Computed values

DFT-r2SCAN run on titanium cadmium nitride (Ti₂CdN) (C2/m, #12) finished: shear modulus = 86 GPa, E-modulus = 213 GPa
DFT-r2SCAN run on Ni2Pd4AgAu3 (C2/m) finished: shear modulus = 43 GPa, E-modulus = 117 GPa
r2SCAN+U run on vanadium molybdenum oxide (V₂MoO₇) (Pa-3, #205) finished: shear modulus = 33 GPa, E-modulus = 86 GPa
r2SCAN+rVV10 run on sodium lutetium bismuth telluride (Na₃LuBi₂Te₆) (C2/m, #12) finished: shear modulus = 20 GPa, E-modulus = 51 GPa
DFT-r2SCAN run on MgRhSn2 (Cmcm) finished: shear modulus = 40 GPa, E-modulus = 106 GPa
DFT-r2SCAN run on ZnGaPS (Pmn21) finished: shear modulus = 46 GPa, E-modulus = 115 GPa
DFT-r2SCAN run on indium tungsten oxide (In₂W₃O₁₂) (P2₁3, #198) finished: shear modulus = 23 GPa, E-modulus = 59 GPa
DFT-r2SCAN run on strontium tantalum oxide (SrTa₄O₁₁) (P6₃22, #182), non-spin-polarized finished: shear modulus = 36.6 GPa, E-modulus = 103 GPa
DFT-r2SCAN run on ScPt8 (I4/mmm) finished: shear modulus = 88 GPa, E-modulus = 235 GPa
DFT-r2SCAN run on Ac4 Ba1 P4 S1 (I4/m, #87) finished: shear modulus = 39 GPa, E-modulus = 98 GPa
r2SCAN+rVV10 run on gallium selenide (Ga₇Se₁₀) (C2, #5) finished: shear modulus = 23 GPa, E-modulus = 57 GPa
DFT-r2SCAN run on nickel aluminum sulfide (NiAl₂S₃) (Cmc2₁, #36) finished: shear modulus = 37 GPa, E-modulus = 99 GPa
DFT-r2SCAN run on scandium nickel rhodium boride (ScNiRh₂B) (P4/mmm, #123) finished: shear modulus = 93 GPa, E-modulus = 242 GPa
r2SCAN+rVV10 run on Au2 Br6 Te1 (R-3, #148) finished: shear modulus = 5 GPa, E-modulus = 13 GPa
r2SCAN+rVV10 run on AgIn2AsSe2 (I-4m2) finished: shear modulus = 16 GPa, E-modulus = 44 GPa
DFT-r2SCAN run on AgNpO4 (R-3m) finished: shear modulus = 19 GPa, E-modulus = 53 GPa
DFT-r2SCAN run on ordered Zr₀.₂₅Ti₀.₇₅N (Pm-3m, #221) finished: shear modulus = 184 GPa, E-modulus = 453 GPa
r2SCAN+rVV10 run on As4 Ca5 Cu2 Ga2 S2 (R3m, #160) finished: shear modulus = 46 GPa, E-modulus = 113 GPa
DFT-r2SCAN run on scandium titanium tungsten nitride (Sc₄Ti₃WN₈) (R-3m, #166) finished: shear modulus = 184 GPa, E-modulus = 449 GPa
DFT-r2SCAN run on Ti₄Co₂Au₂Zn intermetallic (I4/mmm, #139) finished: shear modulus = 63 GPa, E-modulus = 165 GPa
DFT-r2SCAN run on chromium tin fluoride (CrSnF₇) (P2₁/c, #14) finished: shear modulus = 29 GPa, E-modulus = 66 GPa
DFT-r2SCAN run on strontium lutetium oxide (SrLu₂O₄) (Cmcm, #63) finished: shear modulus = 74 GPa, E-modulus = 188 GPa
DFT-r2SCAN run on Mo4SiB2 (Cmmm) finished: shear modulus = 112 GPa, E-modulus = 298 GPa
r2SCAN+rVV10 run on Zn5In4As4Te5 (Imm2) finished: shear modulus = 26 GPa, E-modulus = 68 GPa